DFT (PBEsol) gives TiNbRu2 (P4/mmm) a volume of 14.7 Å³ per atom.